Calculated properties

MAX-phase Hf₂SnN, dilute solid solution of antimony; r²SCAN; heat of solution of antimony on the tin sublattice: 0.27 eV; ΔH_sol(Sb on Sn site) at saturation: 0.73 eV; volume change per Sb atom substituting for Sn: -1.3 Å3